According to r2SCAN0, rock-salt lithium iodide has a TO phonon at Γ of 123 cm⁻¹. When it is measured, the zone-centre TO phonon is 141.6 cm⁻¹ (300 K).